Simulation summary

formula & space group & case & theory & calculated smallest direct gap [eV] & measured \\
\hline
BaBi2O4 & R-3m, rhombohedral & - & LDA & 2.619 & - \\
ordered AgZnAl0.5Ga0.5S3 & P1, triclinic & - & HSE06 & 2.194 & - \\
AlInN2 & P-4m2 & +3% uniaxial strain along [100] & r²SCAN & 1.425 & Al0.5In0.5N (alloy, wurtzite, P63mc): optical gap 2.56 eV (film, sputtered on sapphire, degenerate n-type 10^20-10^21 cm-3, Burstein-Moss shifted) \\
Na2SrPbI6 & R3, rhombohedral & - & LDA (VWN) & 3.249 & - \\
La4Cu4O4SSe3 & P4mm & - & DD-RSH-CAM+SOC & 3.180 & - \\
Mg2Cd4Se5Te & P3m1, trigonal & - & GW (G0W0 from HSE06) & 1.614 & - \\
FeGa3 & P42/mnm & on the lattice of OsGa3 & HSE06 & 1.338 & - \\
GeSi5 & I-4m2, tetragonal & uniaxially strained by -3% along [110] & HSE12s & 1.077 & - \\
LiMgAs & F-43m, cubic & - & HSE06 & 2.525 & - \\
CaIn2SnO6 & R3, rhombohedral & 3 GPa & HISS & 4.687 & - \\
Cu3VSe3Te & R3m, rhombohedral & - & OFR2 & 1.196 & - \\
Cs2AlCl5 & P4/mmm, tetragonal & - & PBEsol & 3.954 & - \\